Calculated properties

Bi2LiNaO6 [R3] by DFT (r2SCAN) → electron effective mass 0.57 electron masses
lead hafnate (PbHfO3) [Pbam], [010] axis strained by +1%, remaining dimensions unchanged by DFT-PBE → electron effective mass 0.35 electron masses
zinc blende gallium antimonide by MS2 → electron effective mass 0.02 electron masses; vs expt.: electron mass 0.042 m_e (zincblende, 300 K)
Y6ScInN8 [C2/m], +2% biaxial strain in the (001) plane, other dimensions held by DFT-PBEsol → electron effective mass 0.29 electron masses
SnZnS2 [P-6m2] by r2SCAN+rVV10+SOC → electron effective mass 0.77 electron masses
SnHfPb2O6 [Pmm2] by DFT (r2SCAN) → electron effective mass 0.34 electron masses
brookite titania, uniaxial strain ∥ [010]: +3% by vdW-DF-C09 (remark: doubtful) → electron effective mass 1.66 electron masses; vs expt.: unstrained TiO2 (anatase, I41/amd): electron mass 1 m_e (approximate)
Sn5MgO6 [Pm] by r2SCAN+D3(BJ) → electron effective mass 0.46 electron masses
Rb2Mg8YLuSb8 [C2/m], +2% biaxial strain in the (001) plane by DFT-PBEsol (remark: doubtful) → electron effective mass 0.27 electron masses
BiSbSTe2 [R3m], +2% biaxial strain parallel to (0001), zero out-of-plane strain by DFT (LDA) (remark: doubtful: the gap is so narrow that the bands may be inverted) → electron effective mass 0.12 electron masses
NbScCa2O6 [P4/mmm] by DFT-PBE (remark: doubtful) → electron effective mass 0.43 electron masses
Ca2PbP2 [P-4m2] by DFT-PBE (remark: doubtful: the gap is so narrow that the bands may be inverted) → electron effective mass 0.50 electron masses
Au8O3S [P-42m], +0.8% biaxial strain in the (001) plane by PW91 → electron effective mass 0.62 electron masses
cadmium manganite (CdMn2O4) [Fddd] by revPBE → electron effective mass 0.94 electron masses
ordered Hf0.25Zr0.75O2 [I-42m], uniaxial strain ∥ [001]: +1% by DFT-PBE → electron effective mass 0.87 electron masses
ordered Sc0.5In0.5N [R-3m] by DFT-PBE → electron effective mass 0.71 electron masses
zinc(II) selenide (ZnSe) [R3m], (0001) biaxial strain, ε = +0.5% by PBE+D4 → electron effective mass 0.10 electron masses; vs expt.: unstrained ZnSe (F-43m): electron mass 0.14 m_e (298 K)
Al2ScYN4 [R-3m] by DFT (LDA) → electron effective mass 0.31 electron masses
wurtzite MgSe [P63mc], +5.4% shear strain between [0001] and [11-20] by PBEsol+D3 → electron effective mass 0.19 electron masses
Zn4Se2STe [Pm], (010) biaxial strain, ε = +0.75% by DFT-PBEsol → electron effective mass 0.10 electron masses
Au3TaS2Te2 [Cmm2], -2.4% biaxial strain in the (010) plane by DFT (LDA) → electron effective mass 0.25 electron masses
RbBr2F [P4/mmm] by TPSS → electron effective mass 0.38 electron masses
scandium tantalate (ScTaO4) [P-4m2], 10 GPa by LDA (VWN) → electron effective mass 0.60 electron masses
NbTaO5 [Pmm2] by DFT-PBE → electron effective mass 0.61 electron masses
tetragonal BaTiO3 [P4mm], -1.5% uniaxial strain along [001] by GLLB-SC → electron effective mass 0.87 electron masses; vs expt.: BaTiO3 (P4mm): electron mass 6.5 m_e (n-type)
ordered Mo0.5W0.5O3 [P4mm], +2.4% biaxial strain parallel to (110), zero out-of-plane strain by WC (remark: doubtful: the cells may differ in a second way, such as a distortion that only some of them made, so their differences needn't come from the stated change) → electron effective mass 0.47 electron masses
VNbTa2O10 [Pm] by TPSS → electron effective mass 1.72 electron masses
LiH2OCl [Cmcm], (100) biaxial strain, ε = -0.75% by PBE+D3 → electron effective mass 0.47 electron masses
Sn3TiS8 [R-3m] by WC → electron effective mass 0.66 electron masses
ZrSnO4 [Pnc2] by rSCAN → electron effective mass 0.58 electron masses
Sn2Ge2SeTe3 [Cm], uniaxial strain ∥ [001]: -1.5% by DFT (r2SCAN) (remark: doubtful) → electron effective mass 0.24 electron masses
In2Ga3Al3N8 [Pm] by rSCAN → electron effective mass 0.21 electron masses